First-principles data

compound; space group; case; functional; a-axis lattice constant [Å]; c-axis lattice parameter [Å]; average bond length at the dopant site (4 nearest neighbors) [Å]; relative change in volume per atom [%]
InGa2N3; P3m1; O substituting for N (next to 1 Ga and 3 In), 1 in 12; DFT-LDA; 3.255; 8.144; 2.087; 0.527